Calculated properties

According to r²SCAN, PrScSi in I4/mmm has an average volume per atom of 25 Å3/atom.